Within vdW-DF-C09, the (110) surface of CsCl-type CsH (Pm-3m) (7.9 Å film) is found to have an ionisation energy of 2.5 eV.
The (11-20) surface of ZrPd2O6 (P-31m) (5.1 Å film) was studied in HISS, where its ionisation energy equals 8.6 eV.
Within DFT-r2SCAN, a 2D form of InTe is found to have an ionisation energy of 5.6 eV.
Within DFT-PBEsol, the (010) facet of BGaInP$_3$ (Cm) (5.5 Å film) is found to have an ionisation energy of 5.2 eV.